At the SCAN+rVV10 level, CdSnGeZnO4 (No. 6) (remark: doubtful: the cell and its end members may not have kept one structure) shows a formation energy referenced to the Pm phases of CdSn2ZnO4 and CdGe2ZnO4 of 29.29 meV per atom.